Calculated properties

AlEt3 adsorbed on Mo(110), with half a layer of O in threefold hollows (2×1), coverage 0.89 per nm², intact
functional: vdW-DF2
remark: at best metastable, as a reacted form is lower in r2SCAN+rVV10
d_min(Al_ads-O_surf): 1.98 Å